Compound	Space group	Method	Result
TaPt4Zn3	P4/mmm	r²SCAN	reflectivity (450 nm) 54 %; reflectivity (550 nm) 58 %; reflectivity (633 nm) 63 %; reflectivity (650 nm) 65 %
C12H14Cl8N2Sb2	No. 2	r2SCAN+rVV10	2p orbital population per N atom (occupied states) 2.7; mean energy of the filled nitrogen 2p states measured from the valence band edge -6.51 eV; 1s orbital population per H atom (occupied states) 0.6; mean energy of the filled hydrogen 1s states measured from the valence band edge -6.11 eV; 5s orbital population per Sb atom (occupied states) 1.9; mean energy of the filled antimony 5s states measured from the valence band edge -7.26 eV
Al8Ni4Sr	No. 139	r²SCAN	imaginary part of the interband dielectric function at 0.5 eV 69; imaginary part of the interband dielectric function at 0.75 eV 47; imaginary part of the interband dielectric function at 1 eV 38; imaginary part of the interband dielectric function at 1.25 eV 36; imaginary part of the interband dielectric function at 1.5 eV 19; imaginary part of the interband dielectric function at 2 eV 14
Ba2BO3Br	No. 164	r²SCAN	magnitude of the O quadrupole coupling constant 3.02 MHz; max. NQR freq. (O) 0.814 MHz; electric field gradient V_zz at Br 1.03 ×10²¹ V/m²; η_Q(Br) 0.00; magnitude of the Br quadrupole coupling constant 7.70 MHz; max. NQR freq. (Br) 3.85 MHz